Crystal; System; Functional; Remark; (+1/0) CTL below the CBM [eV]; (0/-1) CTL below the CBM [eV]; (+1/-1) CTL above the VBM [eV]; (+1/0) CTL above the VBM [eV]; (0/-1) CTL above the VBM [eV]
single N-for-O substitution in amorphous-phase InGaZnO₄; O site, defect-free cell: d(O–Zn) = 1.97 Å, d(O–Ga) = 2.01 Å, d(O–In) = 2.11, 2.54 Å; HSE06 (relaxed in HSE06); "a learned potential made the glass; not checked against measurements, and a related check on crystals missed; one site in one model"; 0.99; 0.78; 1.63; 1.52; 1.73